DFT results

Within r²SCAN+rVV10, the reaction N-H* + Ru(acac)2(CO)2 → N-Ru(acac)(CO)2* + Hacac (Ru(acac)2(CO)2 = bis(acetylacetonato)dicarbonylruthenium) on amorphous Si3N4 with 4.3 NH2 and 4.3 NH per nm² (2.33 nm² cell) (remark: its edge-sharing tetrahedra may be unusually reactive; one patch of a glass that a learned potential made; the slab has a lower form) is found to have a d(Ru–N) of the new bond in the product of 1.94 Å. The reaction NiCp2 → Ni(C5H5)* + C5H5* (NiCp2 = bis(cyclopentadienyl)nickel) on bare (100) face of TiN (1.16 nm² cell, gas at 10 Pa) was studied in transition-state theory on r²SCAN+rVV10 (remark: this method missed its lab check on sticking probabilities; from a constrained structure, not a true saddle; with estimated vibrations), where its log10 of the rate constant of the reverse reaction in s⁻¹ at 250 °C equals -3.0 and its log10 of the reaction probability at 250 °C equals 0.0. Within optB88-vdW//r²SCAN+rVV10, the reaction MoF6 → MoF5* + F* at a full inhibitor layer of butylphosphonic acid (bound by BuPO3H2 → PC4H10O3* + ½ H2; 5.4 per nm²) on clean W(110) (1.48 nm² cell) (remark: not checked against measurements; the inhibitors move aside, over an unknown barrier) is found to have a reaction energy before product desorption, relative to the separated reactants of -0.36 eV. Within transition-state theory on HSE06-D3(BJ)//r²SCAN+rVV10, the reaction [C6H5FN]* + MoCl5 → Cl* + [C6H5FN]MoCl4 at a full inhibitor layer of FC6H4NH2 (bound by FC6H4NH2 + OH* → C6H5NF* + H2O; 3.6 per nm²), less one molecule per cell, on amorphous Al₂O₃ with 7.2×10¹⁴ OH/cm² (1.11 nm² cell, gas at 10 Pa) (remark: not checked against measurements; from a constrained structure, not a true saddle; one patch of a glass that a learned potential made; the products lie above the transition state; the slab has a lower form; with estimated vibrations) is found to have a lg(k/s⁻¹) for the reaction starting from the adsorbed state, 400 °C of 5.4. The reaction O-H* + RuCp2 → O-Ru(C5H5)* + CpH (RuCp2 = bis(cyclopentadienyl)ruthenium) on model ruthenium native oxide, disordered RuO₂ on Ru(0001), OH density 3.8 per nm² (1.57 nm² cell) was studied in optB88-vdW//r²SCAN+rVV10 (remark: r2SCAN+rVV10 missed its lab check on barriers; its electronic state is in doubt; one patch of a glass that a learned potential made), where its activation barrier from the adsorbed state equals 1.44 eV and its transition-state energy relative to the separated reactants equals 0.32 eV. Within HSE06-D3(BJ)//r²SCAN+rVV10, the reaction Ru(C5H5)(CO)2* + H2 → RuH(C5H5)(CO)2* + H* (with that H on an atom that held the fragment, and then RuC7H6O2 leaves to the gas) on amorphous WO3 with 4.1 OH per nm² (a model of tungsten's native oxide), carrying the product of O-H* + RuCpEt(CO)2 → O-Ru(C5H5)(CO)2* + C2H6 (1.46 nm² cell) (remark: not checked against measurements; one patch of a glass that a learned potential made; the precursor's own reaction is doubtful) is found to have an activation barrier from the adsorbed state of 1.19 eV, a transition-state energy relative to the separated reactants of 1.07 eV, a reaction energy from the separated reactants to the adsorbed products, with the surface annealed of -0.18 eV, a ΔE_r for non-interacting reactants going to non-interacting products, with the surface annealed of 0.87 eV and an energy of desorption of the volatile product of 1.05 eV. Within optB88-vdW//r²SCAN+rVV10, the reaction Ru(EtCp)* + H2 → RuH* + EtCpH on amorphous TiO2 with 4.1 OH per nm², carrying the product of O-H* + Ru(EtCp)(NC4H4) → O-Ru(EtCp)* + pyrrole (1.46 nm² cell) (remark: not checked against measurements; one patch of a glass that a learned potential made) is found to have an overall reaction energy, separated reactants to separated products of 1.86 eV. The reaction [C4H7O2]* + Ru(EtCp)2 → EtCp* + [C4H7O2]Ru(EtCp)* (Ru(EtCp)2 = bis(ethylcyclopentadienyl)ruthenium) at a full inhibitor layer of butanoic acid (bound by nPrCOOH → C4H7O2* + ½ H2; 6.1 per nm²) on clean Cu(111) (1.48 nm² cell, gas at 10 Pa) was studied in transition-state theory on r²SCAN+rVV10 (remark: not checked against measurements; a surface atom is drawn up, over an unknown barrier; from a constrained structure, not a true saddle; with estimated vibrations), where its log10 of the prefactor of the reaction from the adsorbed state in s⁻¹ at 250 °C equals 13.9 and its lg(k/s⁻¹) for the reaction starting from the adsorbed state, 250 °C equals -57.5. The reaction C5H14NSi* → CH2* + C4H12NSi* at a full inhibitor layer of (dimethylamino)trimethylsilane (bound by SiMe3(NMe2) → SiC5H14N* + ½ H2; 2.2 per nm²) on clean Ru(101̄0) (0.92 nm² cell) was studied in r²SCAN+rVV10 (remark: this method missed its lab check on layers' densities and losses; r2SCAN+rVV10's magnetism here may be an artefact), where its activation barrier equals 0.27 eV. Within transition-state theory on rev-vdW-DF2//r²SCAN+rVV10, the reaction HfCl4 → HfCl3* + Cl* at a full inhibitor layer of aniline (bound by aniline + OH* → C6H6N* + H2O; 4.2 per nm²), less one molecule per cell, on model native oxide of Cu: Cu₂O(100), bridging OH coverage 5.6 per nm² (1.43 nm² cell, gas at 10 Pa) (remark: not checked against measurements; a lower path may exist; from a constrained structure, not a true saddle; the top may be a constrained point on the way into the layer; with estimated vibrations) is found to have a lg(k/s⁻¹) for the reaction starting from the adsorbed state, 250 °C of 6.8 and a log10 of the rate constant of the reverse reaction in s⁻¹ at 250 °C of 1.1. Within transition-state theory on optB88-vdW//r²SCAN+rVV10, the reaction WCl5 → WCl* + Cl* + Cl* + Cl* + Cl* on clean Mo(110) (1.12 nm² cell, gas at 10 Pa) (remark: r2SCAN+rVV10 missed its lab check on sticking probabilities; an upper limit; no saddle was found) is found to have a log10 of the reaction probability at 250 °C of 0.0. Within transition-state theory on optB88-vdW//r²SCAN+rVV10, the reaction [C5H7O2]* + HfCpCl3 → Cl* + [C5H7O2]Hf(C5H5)Cl2* (HfCpCl3 = trichloro(cyclopentadienyl)hafnium) at a full inhibitor layer of acetylacetone (enol) (bound by Hacac + OH* → C5H7O2* + H2O; 3.3 per nm²), less one molecule per cell, on amorphous HfO₂ with 6.7×10¹⁴ OH/cm² (1.19 nm² cell, gas at 10 Pa) (remark: not checked against measurements; a higher saddle may lie on the way; an unconfirmed saddle; one patch of a glass that a learned potential made; with estimated vibrations) is found to have a lg(k/s⁻¹) for the reaction starting from the adsorbed state, 250 °C of 2.7. Tricarbonyl(trimethylenemethane)ruthenium adsorbed on a full inhibitor layer of (tert-butyl)(dimethylamino)dimethylsilane (bound by SiMe2(tBu)(NMe2) + H* → SiC6H15* + C2H7N; 0.7 per nm²) on methylated amorphous SiO2 (a model of SiOCH), with 2.8 Si-CH3 and 1.4 OH per nm² (1.45 nm² cell, gas at 10 Pa) was studied in transition-state theory on ωB97M-V//r²SCAN+rVV10 (remark: not checked against measurements; one patch of a glass that a learned potential made; the slab may have a lower form; with estimated vibrations), where its log10(equilibrium coverage) of the molecularly adsorbed species at 250 °C, as a fraction of sites and with reactions neglected equals -8.4. Within rev-vdW-DF2//r²SCAN+rVV10, the reaction Ru(PhEt)(Et-chd) → C16H21Ru* + H* (by C-H scission, and then H2O leaves to the gas, taking the surface's OH with it; Ru(PhEt)(Et-chd) = (1-ethyl-1,4-cyclohexadiene)(ethylbenzene)ruthenium) on wurtzite CoO(0001) with 5.7 bridging OH per nm² (a model of native cobalt oxide) (1.40 nm² cell) (remark: r2SCAN+rVV10 missed its lab check on barriers; a lower path may exist; this method nearly closes the oxide's gap) is found to have a transition-state energy relative to the separated reactants of 0.42 eV. The reaction [C4H9S]* + MoCl5 → Cl* + [C4H9S]MoCl4 at a full inhibitor layer of butanethiol (bound by BuSH + NH2* → C4H9S* + NH3; 3.4 per nm²), less one molecule per cell, on NH₂/H-terminated Si(100)-(2×1) (one of each per dimer, all NH₂ on the same side of the dimer row) (1.18 nm² cell) was studied in HSE06-D3(BJ)//r²SCAN+rVV10 (remark: not checked against measurements; its electronic state is in doubt), where its reaction energy before product desorption, relative to the separated reactants equals -1.37 eV. The initial uptake of (1,3-cyclohexadiene)(p-cymene)ruthenium with no inhibitor on bare Ru(0001) as against amorphous Ta₂O₅ with 4.7 × 10¹⁴ OH/cm² (precursor at 10 Pa) was studied in transition-state theory on optB88-vdW//r²SCAN+rVV10 (no better than guessing on published processes) (remark: r2SCAN+rVV10 missed its lab check on sticking probabilities; first steps on ideal surfaces, not a film's selectivity; one patch of a glass that a learned potential made; the limits are for a further step that takes 1 s or no time; the slab has a lower form; this approach missed its lab check on selectivity; uptake on Ru(0001) may be too high; uptake on Ta2O5 may be too low), where its lower bound on log10(r_uptake on Ru(0001) / r_uptake on Ta₂O₅) at 150 °C equals 0.0, its lower bound on log10(r_uptake on Ru(0001) / r_uptake on Ta₂O₅) at 250 °C equals 0.6, its lower bound on log10(r_uptake on Ru(0001) / r_uptake on Ta₂O₅) at 350 °C equals 1.6, its upper limit of log10 of the uptake rate on Ru(0001) over that on Ta₂O₅ at 150 °C equals 6.2, its upper limit of log10 of the uptake rate on Ru(0001) over that on Ta₂O₅ at 250 °C equals 9.0 and its upper limit of log10 of the uptake rate on Ru(0001) over that on Ta₂O₅ at 350 °C equals 10.9. Within transition-state theory on rev-vdW-DF2//r²SCAN+rVV10, the reaction O-H* + MoO2Cl2 → O-MoO2Cl* + HCl on hydroxylated rutile SnO₂ (110) slab with 4.7 terminal OH/nm² and 4.7 bridging OH/nm² (1.29 nm² cell, gas at 10 Pa) (remark: this method missed its lab check on sticking probabilities; sensitive to the slab's thickness) is found to have an Arrhenius E_a of the reaction from the adsorbed state at 250 °C of 0.59 eV, a lg(k/s⁻¹) for the reaction starting from the adsorbed state, 250 °C of 7.7, a log10 of the rate constant of the reverse reaction in s⁻¹ at 250 °C of 9.8 and a log10 of the reaction probability at 250 °C of -4.4. An inhibitor layer of (dimethylamino)trimethylsilane (bound by SiMe3(NMe2) + H* → SiC3H9* + C2H7N) on OH/H-terminated Si₀.₅Ge₀.₅(100) (Si-OH and Ge-H on every dimer, alternating from side to side along the row) (1.22 nm² cell) was studied in ωB97M-V//r²SCAN+rVV10 (remark: r2SCAN+rVV10 missed its lab check on layers' densities and losses), where its coverage at saturation, defined by site exhaustion or by further molecules gaining over 0.5 eV less than the first equals 3.3 molecules per nm². Within r²SCAN+rVV10, MoCl5 adsorbed on a full inhibitor layer of butanethiol (bound by BuSH + OH* → C4H9S* + H2O; 3.1 per nm²), less one molecule per cell, on amorphous Ta₂O₅ with 4.7×10¹⁴ OH/cm² (1.27 nm² cell) (remark: not checked against measurements; one patch of a glass that a learned potential made; the slab has a lower form) is found to have a ΔE_ads for the molecularly adsorbed state (negative = stable) of -1.50 eV.